Computed values

Compound; Case; Theory; Remark; ZPE correction to the TS energy (relative to the gas-phase molecule and the empty glass) [eV]
amorphous Si2N2O; reaction Si-N + H2 → Si-H + H-N of one molecule with one Si-N bond, at one 1.77 Å bond picked for a low transition state, with the attacked Si bonded to 4 N, and the leaving N to 3 Si at angles of 120° and 132° to the bond; r²SCAN+rVV10; "a learned potential made the glass; other bonds change too; the highest of 2 saddles; rough, as the saddle's unstable mode wasn't resolved"; 0.26